| Formula | System | Functional | ⁶⁹Ga quadrupolar coupling constant C_Q [MHz] | Site spin magnetisation (Voronoi-cell integration) [electrons] |
|---|---|---|---|---|
| gallium nitride | iron-arsenic pair (FeGa–AsN), charge -1, spin 2, about C1 symmetry, nucleus: Ga with 4 N at 1.91 to 1.96 Å, 3.15 Å from the atom with the most spin, mean of 2 alike | PBEsol on HSE06 geometries | -12.0 | 0.011 |